Formula & Symmetry & Case & Theory & Remark & Result & expt. \\
\hline
WTe₂ & - & two-dimensional crystal, bilayer, parallel stacking, Te above a hollow site & LDA & doubtful & valence band maximum below the vacuum level 4.91 eV & - \\
AgAu & P4/mmm & 1 + 1 superlattice & PW91 & - & volume per atom 18.0 Å^3/atom & - \\
Sb2SeTe2 & - & sheet, two layers, parallel, Te over Te & r2SCAN+D3(BJ) & doubtful & CBM depth below vacuum 4.87 eV & - \\
Cu₂ScGaO₄ & #164 & m/n superlattice, m = 1, n = 1 & MACE-MPA-0 (machine-learned potential) & - & volume per atom 12.4 Å^3/atom & - \\
ordered Cd₀.₅Hg₀.₅O & #129 & m/n superlattice, m = 2, n = 2 & PBE & doubtful & electronic density of states near the Fermi level (within about 0.4 eV) 0.117 states/eV per atom & - \\
Pd₂PbGe & #31 & - & LDA & - & formation energy from the elements -0.39 eV atom⁻¹ & - \\
Mn₆ZnHgCN & #99 & m/n superlattice, m = 1, n = 1 & MACE-MPA-0 (machine-learned potential) & - & formation energy from the elements -0.10 eV atom⁻¹ & - \\
rhombohedral LiNbO₃ & #161 & - & PBEsol & - & mh* (harmonic average over directions) 1.858 m0 & - \\
ordered ZrBr₁.₅Cl₁.₅ & #189 & - & rev-vdW-DF2 & doubtful & electronic density of states near the Fermi level (within about 0.4 eV) 0.293 states/eV per atom & - \\
HgGeSe₂ & - & two-dimensional crystal, bilayer, one layer rotated by 180°, Se at the hollow site & rev-vdW-DF2 & - & electronic density of states near the Fermi level (within about 0.2 eV) 0.192 states/eV per atom; interlayer binding energy Eb of the two sheets 0.367 J/m² & - \\
BiSbSe₃ & - & two-dimensional crystal, bilayer, one layer rotated by 180°, Se directly above Se & SevenNet-l3i5+D3(BJ) (machine-learned potential) & - & interlayer binding energy Eb of the two sheets 0.201 J/m² & - \\
Th₂Sn₃Bi₃ & #166 & m/n superlattice, m = 2, n = 2 & LDA & doubtful: it includes the strain energy of another functional's geometry & formation energy from the elements -0.44 eV atom⁻¹ & - \\
TaSnS₂ & #194 & - & rSCAN & - & electronic density of states near the Fermi level (within about 0.4 eV) 0.274 states/eV per atom & - \\
InBN2 & P3m1 & - & SCAN & - & average electron effective mass 0.19 m0 & - \\
C15 CaAl₂ & - & - & PBEsol & - & electronic density of states near the Fermi level (within about 0.4 eV) 0.485 states/eV per atom & - \\
MoSTe & - & two-dimensional crystal, bilayer, 0° twist, Te atop S & LDA & doubtful & electron work function 6.08 eV & - \\
LiGaSeS & #10 & m/n superlattice, m = 1, n = 1 & PBEsol & - & formation energy from the elements -0.85 eV atom⁻¹ & - \\
Sc₂V₂AlGaAs₂ & #6 & m/n superlattice, m = 1, n = 1 & PBEsol & - & mass density 5.621 g/cm3; average nearest-neighbor distance ⟨dNN⟩ 2.560 Å; cell length a 5.170 Å; b 3.729 Å; cell parameter along the c axis 6.717 Å; β (conventional cell) 90.09 degrees & - \\
Mg₃Sb₂As₂P₂ & #111 & m/n superlattice, m = 2, n = 2 & r²SCAN & - & electronic density of states near the Fermi level (within about 0.4 eV) 0.245 states/eV per atom & - \\
CdI₂ & - & two-dimensional crystal, 2L, θ = 180°, I aligned over a deeper I atom & PBE+D3(BJ) & - & calculated band gap Eg 2.33 eV & - \\
Cs₂SnBr₃Cl₃ & #160 & m/n superlattice, m = 1, n = 1 & PBEsol & - & average electron effective mass 0.42 m0 & - \\
In2GaAlP4 & Pmm2 & - & HSE06@PBE & - & calculated band gap Eg 1.90 eV & Al0.25Ga0.25In0.5P (alloy, F-43m): band gap 2.25 eV (disordered alloy, at direct-indirect crossover composition) \\
La₂Pt₄AlGeSi₂ & #11 & m/n superlattice, m = 2, n = 2 & optB88-vdW & doubtful: it includes the strain energy of another functional's geometry & formation energy from the elements -1.03 eV atom⁻¹ & - \\
SnZnSe2 & - & sheet, two layers, parallel, Se over a hollow & PBE+D3(BJ) & doubtful & valence band maximum below the vacuum level 6.14 eV & - \\